DFT results

scandium rhodium aluminum silicide (Sc3RhAl3Si2) (P-62m, #189) by r2SCAN meta-GGA → formation energy -0.91 eV per atom
Ti-Pt compound TiPt5 (Cmmm, #65), (1 0 0) face, 3.9 Å thick film by r2SCAN meta-GGA → density of states within about 0.2 eV of the Fermi level 0.624 states/eV per atom
Mg-Ag-Ga compound Mg4AgGa5 (P4/mmm, #123) by PET-MAD-S 1.6 (machine-learned potential) → formation energy -0.09 eV per atom
niobium vanadium carbide (NbV2C) (Cmcm, #63), (0 1 0) face, 4.4 Å thick film by HSE06 hybrid DFT → theoretical band gap 0.00 eV
La-Pt-Zn compound La6PtZn5 (C2/m, #12) by r2SCAN meta-GGA → lattice constant a 5.283 Å, lattice constant b 15.87 Å, lattice constant c 7.460 Å
Ta-Ni compound TaNi7 (P-6m2, #187) by SG4 → density of states within about 0.4 eV of the Fermi level 1.450 states/eV per atom
magnesium ruthenium hydride (Mg2RuH4) (Cmcm, #63) by HSE06 hybrid DFT → theoretical widest gap near the Fermi level 1.633 eV, theoretical gap between filled and empty levels 1.633 eV
Sr-Pd-In compound SrPd4In6 (I-42m, #121) by WC → density of states within about 0.4 eV of the Fermi level 0.451 states/eV per atom
palladium cobalt nickel germanide (Pd2CoNiGe2) (P-4m2, #115) by DFT (PBEsol) → volume 13.2 Å³ per atom
(11-20)-oriented ordered Hg0.5Zn0.5S surface (R3m, #160), 4.0 Å thick film by mBEEF (remark: doubtful: it includes the strain energy of another functional's geometry) → surface energy 0.17 J/m²
Cr23C6 (Fm-3m), Zr substituting for Cr (12-fold site), 1 in 23 by revTPSS (remark: doubtful: it includes the strain energy of another functional's geometry) → substitution energy 0.73 eV
Ru-Co-Cu-Al compound RuCoCu2Al6 (P3m1, #156), neutral Al vacancy (site 4 of 6), 40-site supercell by DFT (PBEsol) → density of states within about 0.4 eV of the Fermi level 0.415 states/eV per atom
InAl5As4Sb2 (P3m1, #156), Sn atom occupying an Al lattice site (site 4 of 5), 1/20 substitution by DFT (PBEsol) (remark: doubtful: the moment doesn't fit the electron count, so bands are partly filled on this k-mesh) → net spin moment of the cell 0.823 μB, largest spin moment on one atom 0.097 μB
fluorite-type MgF2 (Fm-3m) by DD-r2SCANH → theoretical band gap 12.30 eV; vs expt.: MgF2 (P42/mnm): optical gap 11.8 eV (single crystal, approximate one-photon absorption edge)
Ta-Nb-W compound TaNb2W3 (P4/mmm, #123), (1 1 0) face, 4.5 Å thick film by DFT-LDA (remark: doubtful: it includes the strain energy of another functional's geometry) → surface energy 3.31 J/m²
Y-In-Sc-Pd compound YIn2Sc3Pd6 (Immm, #71) by DFT (PBEsol) → bulk modulus 125 GPa
NbPt4Pd2, (110) film, about 11 Å thick (on the ordered crystal's own axes), with Au for the outermost Pd by HSE06 hybrid DFT → work function 5.16 eV
Ba-Rh-In compound BaRh2In (R-3m, #166), (11-20) face, 11.5 Å thick film by HSE06 hybrid DFT → theoretical band gap 0.00 eV
UOSe (P4/nmm, #129) by r2SCAN meta-GGA → largest spin moment on one atom 1.732 μB; vs expt.: ordered moment 2.2 μB (for U, 4.2 K)
MgAg2SiS4 (Fmm2) by mBJ → onset of strong absorption (10 per μm) 4.065 eV, reflectance at 589 nm 14.80 %, refractive index at 589 nm 2.250, extinction coefficient at 589 nm 0.000, refractive index at 193 nm 2.438, extinction coefficient at 193 nm 1.075
ordered PbS0.5Te0.5 (C2/m, #12) by DFT (PBEsol) (remark: doubtful: it relaxed to a cell whose proportions differ from the given one's by over 8%) → theoretical smallest direct gap 0.450 eV
(1 0 0)-oriented ordered Mg0.4Cd0.6S surface (I-4m2, #119), 6.1 Å thick film by HSE06 hybrid DFT → ionization energy 6.47 eV
Ni-Cu compound Ni4Cu5 (I4/mmm, #139) by MEAM (force field) (remark: without LO-TO splitting) → highest zone-center phonon 268 cm⁻¹
Sc2S2BrI, neutral Sc vacancy (next to 2 I and 4 S) in a sheet, 36-site supercell by r2SCAN meta-GGA → net spin moment of the cell 1 μB, largest spin moment on one atom 0.161 μB